First-principles data

amorphous InGaZnO4 (cooled at 270 K/ps), Zn atom (bonded to 3 O; to 4 O without the defect; 2.49 Å from the defect) at an O vacancy (charge 0; the missing O was bonded to 1 In, 1 Ga and 2 Zn; nearest metals Ga at 1.7 Å, In at 1.8 Å, Zn at 2.5 Å, Zn at 2.6 Å and Ga at 3.4 Å) by r2SCAN (remark: not checked against measurements; a learned potential made the glass; with the core hole its sign may differ) => initial-state Zn 1s core-level binding energy shift relative to the Zn average in the defect-free film 1.08 eV, Zn 1s binding energy shift without final-state effects, relative to the same atom in the absence of the defect 0.79 eV